Computed values

Within r2SCAN+rVV10, the point defect P_{Mo} in MoO₃-II [P2₁/m] (25% P) is found to have a lattice constant a of 4.084 Å, a lattice constant b of 3.394 Å, a lattice constant c of 7.348 Å, a mean distance from the doped site to its 4 nearest neighbours of 1.548 Å and a change in volume per atom of 0.908 %.
Within MS1, a monoclinic BaCuCrTe₃(010) slab [P2₁/m] (10.5 Å film) is found to have a largest spin moment on one atom of 3.314 μB.
In substituting for Sn in Mg4HfSnO8 [F-43m] (1 in 4) was studied in GGA-PBEsol, where its net spin moment of the cell equals 1 μB and its largest spin moment on one atom equals 0.119 μB.
Within GGA-PBEsol, the neutral point defect V_{C} (next to 4 Mo and 2 W) in monoclinic WMo₅C₃ [Cm] (36-atom cell, from the pure elements) is found to have a formation energy of 0.53 eV.
Within r²SCAN, a tetragonal Cd₄MnS₄Se(100) slab [I4̄] (13.8 Å film) is found to have an electron affinity of 4.62 eV.
tetragonal Ti₂Ni₂Sn [P4₂/mnm] was studied in GGA-PBEsol, where its density of states within about 0.4 eV of the Fermi level equals 0.610 states/eV per atom, its shear modulus (Hill average) equals 77.97 GPa, its Young's modulus (Hill average) equals 201.2 GPa, its elastic constant C11 equals 267.4 GPa, its elastic constant C12 equals 114.0 GPa and its elastic constant C13 equals 104.5 GPa.
a tetragonal Ti₂WCu(110) slab [P4/mmm] (6.7 Å film) was studied in r2SCAN+SOC, where its density of states within about 0.2 eV of the Fermi level equals 1.010 states/eV per atom.
4H-NbSe₂ was studied in GFN1-xTB (tight binding), where its density of states within about 0.4 eV of the Fermi level equals 1.115 states/eV per atom.
Within GGA-PBEsol, the neutral point defect Ag_{Pd} (site 3 of 7) in orthorhombic RhPd₁₄Ag [Amm2] (48-atom cell) is found to have a density of states within about 0.4 eV of the Fermi level of 1.615 states/eV per atom, a spin polarisation near the Fermi level of -2.88 %, a net spin moment of the cell of 3.305 μB and a largest spin moment on one atom of 0.245 μB.
The neutral point defect Nb_{W} in tetragonal Nb₂WCrC₂ [P4mm] (24-atom cell, from the pure elements) was studied in HSE (remark: doubtful: it includes the strain energy of another functional's geometry), where its formation energy equals -0.57 eV.
triclinic SrAs₂SeS₃ [P1] was studied in HSE, where its volume equals 28.1 Å³ per atom.
The neutral point defect Irᵢ in tetragonal CaTi₂Ir₂ [I4/mmm] (25-atom cell) was studied in vdW-DF-C09, where its density of states within about 0.4 eV of the Fermi level equals 0.630 states/eV per atom.